Calculated properties

compound & space group & theory & bulk modulus [GPa] \\
\hline
VNiSb (vanadium nickel antimonide) & P6_3/mmc & SevenNet-0 (machine-learned potential) & 126 \\